| formula | case | theory | remark | result |
|---|---|---|---|---|
| gas-phase reaction VOCl3 → VCl3 + O | - | ωB97M(2)//PBE0-D3(BJ) | not checked against measurements | bond dissociation enthalpy at 298 K 615.1 kJ/mol |
| Co2(CO)8-adsorbed hydroxylated α-Al2O3 (0001) surface, 15.3 bridging OH groups/nm² | coverage 0.73 per nm², intact | r²SCAN+rVV10 | not checked against measurements | adsorption energy (negative if bound) -0.59 eV |
| gas-phase dissociative electron attachment e⁻ + FeCpCl(CO) → FeCpCl⁻ + CO | - | ωB97M-V//ωB97X-D3(BJ) | not checked against measurements; a ground state's spin is unsure | thermochemical threshold energy at 0 K -1.05 eV |
| reaction HBr* → Br* + H* on Si/Ti-terminated C54-TiSi2(131) (axes a < b < c) | - | rev-vdW-DF2 | not checked against measurements | reaction energy (each species adsorbed separately) -2.10 eV |